Simulation summary

We ran PBEsol (partly with r²SCAN force constants) + T-matrix and Boltzmann transport on a substitutional nitrogen impurity at the oxygen site (N_O) in rock-salt MgO (neutral charge state, 1 unpaired electron, defect concentration 1 × 10²⁰ cm⁻³) (remark: the same calculation in r2SCAN missed its lab check; leaves out scattering by the defect's spin or reorientation; the change in the bonds probably reaches beyond the atoms calculated; sensitive to a small gap between the defect's levels) and found that its lattice thermal conductivity at 200 K is 67.9 W/(m K), its lattice thermal conductivity at 400 K is 34.2 W/(m K) and its lattice thermal conductivity at 600 K is 22.0 W/(m K). We ran ωB97M-V//ωB97X-D3(BJ) on the gas-phase dissociative electron attachment e⁻ + PH(CF3) → PH⁻ + CF3 (remark: not checked against measurements) and found that its thermochemical threshold energy at 0 K is 1.92 eV. When the gas-phase reaction SiMeCl3 + HF → SiFCl3 + CH4 is calculated with transition-state theory on ωB97M-V//PBE0-D3(BJ) (remark: not checked against measurements; the barrier from the reactants' complex may be much higher), the log10 of the rate per molecule in s⁻¹ under 100 Pa of the co-reactant (200 °C) is -16.0, the log10 of the rate per molecule in s⁻¹ under 100 Pa of the co-reactant (300 °C) is -12.8 and the log10 of the rate per molecule in s⁻¹ under 100 Pa of the co-reactant (400 °C) is -10.5. When the reaction Co* + 2 Cl* + HNMe2(g) → Co vacancy + CoCl(NMe2)(g) + HCl(g) at a top Co atom (originally bonded to 5 Cl) on CoCl2 (10-14) (surface unit cell of 1.49 nm²) is calculated with ωB97M-V//r²SCAN+rVV10 (remark: r2SCAN+rVV10 missed its lab check on which materials etch), the overall reaction energy per atom removed is 4.19 eV. We ran rev-vdW-DF2 on CH2CCHCCH(ads) on CoAl(110) with Al/Co termination and found that its zero-point energy change on adsorption is 0.06 eV, its net Bader charge on the adsorbate is -1.77 e, its work function change on adsorption (one adsorbate per 0.91 nm²) is -0.73 eV and its highest harmonic wavenumber of the adsorbate is 3024 cm-1. When a free pair of neutral vanadium and bismuth atoms (lowest-energy state found, separate α and β spatial orbitals) is calculated with scalar-relativistic PBE0 (remark: unlike r2SCAN's), the net number of unpaired spins (1.2 Å apart) is 2. When CO adsorbed on the Si-terminated Mo5Si3(110) surface is calculated with detailed balance with unit sticking on rev-vdW-DF2 (remark: this method missed its lab check on binding energies), the log10 of the desorption rate constant in s⁻¹ (200 °C) is -1.0, the log10 of the desorption rate constant in s⁻¹ (300 °C) is 1.9 and the log10 of the desorption rate constant in s⁻¹ (400 °C) is 3.9. When a hafnium interstitial (Hf_i) in baddeleyite-type HfO2 (lowest-energy structure taken separately for each charge) is calculated with HSEsol (remark: not checked against measurements), the relaxation volume (charge +3, Fermi level at the valence band top) is 16.1 Å³ and the relaxation volume (charge +3, Fermi level at the conduction band bottom) is 21.5 Å³. When S in place of one Sc atom 4.9 Å below the Al/Sc-terminated Al3Sc(111) surface (S relaxes off the site) is calculated with rev-vdW-DF2 (remark: this method missed its lab check on pure metals), the substitution energy (S taken from gaseous H2S minus H2, Sc returned to solid Sc) is 2.26 eV. When gaseous SnH3(NH2)⁻ (doublet, anion of: amidotrihydridotin) is calculated with ωB97X-D3(BJ) (remark: the ion is at best metastable), the zero-point energy is 1.121 eV, the lowest harmonic wavenumber is 76 cm-1 and the highest harmonic wavenumber is 3527 cm-1. We ran ωB97M-V//ωB97X-D3(BJ) on gaseous IrCp(cod) (name: (1,5-cyclooctadiene)(cyclopentadienyl)iridium) (remark: not checked against measurements; the ion is at best metastable) and found that its adiabatic electron affinity is -0.75 eV and its anion vertical detachment energy is 0.37 eV. We ran r²SCAN+rVV10 on a surface Ge atom (bonded to 2 Ge, and to 2 O of the adsorbate; 0.6 Å below the adsorbate-free surface's top heavy atom; one of 2 alike) beside reacted O3 (split into O (on Ge) and O2 (on Ge)) on clean Ge(100)-p(2×2) with buckled dimers (adsorbed at a surface density of 0.78 × 10¹⁴ per cm²) (remark: other products may be lower) and found that its shortest bond length Ge-Ge is 2.47 Å, its longest bond length Ge-Ge is 2.53 Å, its shortest bond length Ge-O (to the adsorbate) is 1.83 Å and its longest bond length Ge-O (to the adsorbate) is 1.95 Å. We ran DFT-PBEsol on rutile TiO2 with 2 V for Ti and 2 N for O in 8 formula units (lowest arrangement found, stress-free, space group P1, the ideal rutile cell's axes a ≤ b) (remark: not checked against measurements) and found that its lattice constant a is 4.602 Å, its lattice constant b is 4.611 Å, its lattice constant c is 2.930 Å, its volume per formula unit is 31.08 Å³ and its largest deviation of a cell angle from 90° is 0.4 degrees. When an O vacancy near the interface of amorphous HfO2 on amorphous In2O3 (0.5 Å into the amorphous In2O3 from interface 2, at a site bonded to 1 Hf + 2 In, Fermi level at the VBM of amorphous In2O3, against O2 molecules) is calculated with hybrid DFT (HSE06) (remark: one site in one model; not checked against measurements), the formation energy (charge +1) is 1.18 eV and the formation energy (charge 0) is 3.58 eV. When a defect pair of a single vacancy and a single vacancy (V_Si–V_Si) in diamond cubic Si (Fd-3m) (charge -1, spin 1/2, about Cs symmetry, nucleus: Si with 4 Si at 2.36 to 2.37 Å, 3.9 Å from the atom with the most spin, mean of 2 alike) is calculated with DD-PBE0 on HSE06 geometries (remark: the ground state is unsure; may not be the lowest state of this charge; may be spin-contaminated; not the lowest state that a search found), the net spin on the atom (in its Voronoi cell) is 0.024 electrons. We ran PBEsol on r²SCAN geometries on Zn substituting for Al at the unstable stacking fault for 1/6[11-2] slip on (111) in Al (Fm-3m) (remark: not checked against measurements) and found that its segregation energy (on the site nearest the fault plane, negative if bound) is -0.008 eV. We ran r²SCAN+rVV10//rev-vdW-DF2 on the reaction Ru(MeCp)* + H* → Ru* + MeCpH* on Ru(0001) (MeCpH: 1-methylcyclopentadiene) (remark: the same calculation in rev-vdW-DF2 missed its lab check; the path may rise further; only an estimate, as no saddle converged) and found that its activation barrier from the separately adsorbed reactants is 1.40 eV. We ran HSE06 on r²SCAN geometries on Bi-doped Si (Fd-3m, 3.12 at.% substitutional Bi, 1.5×10²¹ cm⁻³) (neutral dopants in a periodic supercell, undoped r2SCAN lattice parameters, without SOC) (remark: not checked against measurements) and found that its band velocity relative to the undoped band's (corrected for the array's band folding, at the Fermi surface) is 1.03, its spectral weight kept by the unfolded band (at the Fermi surface) is 90 %, its share of the band on Bi (at the Fermi surface) is 9.0 % and its share of the band on the replaced atom before doping (at the Fermi surface) is 3.1 %. We ran scalar-relativistic r²SCAN on a free pair of neutral titanium and gold atoms (b = 0 trajectory on the lowest electronic state found, as a function of relative translational energy) (remark: not checked against measurements; r2SCAN's free Ti atom has a configuration that isn't the lowest in CCSD(T)) and found that its distance of closest approach (at 1 eV) is 1.837 Å, its distance of closest approach (at 3 eV) is 1.750 Å, its distance of closest approach (at 10 eV) is 1.575 Å, its distance of closest approach (at 30 eV) is 1.354 Å and its distance of closest approach (at 100 eV) is 1.094 Å. When BH3* + Cl* → BH2* + HCl* on Rh(111) predosed to 4.0 Cl per nm² (1.01 nm² surface supercell) is calculated with harmonic transition-state theory on r²SCAN+rVV10//rev-vdW-DF2 (remark: the same calculation in rev-vdW-DF2 missed its lab check on clean surfaces' barriers; only an estimate, as no saddle converged; the slab's lower magnetic state isn't used), the log10 of the forward rate constant in s⁻¹ (200 °C, per site at unit coverages) is 1.4, the log10 of the forward rate constant in s⁻¹ (300 °C, per site at unit coverages) is 3.6 and the log10 of the forward rate constant in s⁻¹ (400 °C, per site at unit coverages) is 5.1. We ran HSE06-D3(BJ)//r²SCAN+rVV10 on the reaction O-H* + MoO2Cl2 → O-MoO2Cl* + HCl at a full inhibitor layer of methanethiol (bound by MeSH + OH* → CH3S* + H2O; 4.5 per nm²), less one molecule per cell, on amorphous Al2O3 surface with an OH density of 7.2 nm⁻² (1.11 nm² surface unit cell) (remark: not checked against measurements; one patch of a glass that a learned potential made; the slab has a lower form) and found that its reaction energy (from the separated reactants to the adsorbed products) is -1.03 eV. We ran PBEsol on HSE06 geometries on Fe on Sn's site in rutile SnO2 (P42/mnm) (charge -1, spin 5/2, about D2h symmetry, nucleus: Sn with 6 O at 2.06 to 2.07 Å, 5.86 Å from the atom with the most spin, mean of 4 alike) and found that its net spin on the atom (in its Voronoi cell) is 0.000 electrons. We ran LC-ωPBE-D3(BJ)/SMD//B3LYP-D4 with no outer waters and a literature proton hydration energy on the aqueous half-reaction [Co(C2H3O2)(H2O)5]²⁺ + e⁻ ⇌ [Co(C2H3O2)(H2O)5]⁺ (ligand, in any protonation state: acetate) (remark: the same calculation in ωB97M-V/SMD missed its lab check; the method's mean absolute error on like measurements is 0.44 V) and found that its standard reduction potential vs SHE is 2.14 V. We ran r²SCAN+rVV10 on the reaction BuPO3H2 → PC4H11O2* + O* (BuPO3H2 = butylphosphonic acid) on bare (110) face of molybdenum (1.12 nm² surface unit cell) and found that its P-O distance at the transition state (a bond that the reaction breaks) is 1.67 Å and its lower bound on the transition state's imaginary frequency is 343 cm-1.